First-principles data

r2SCAN+rVV10 predicts that monoclinic Al2Rb3P3 (space group No. 11) has a mean atomic volume of 26.9 Å³ per atom.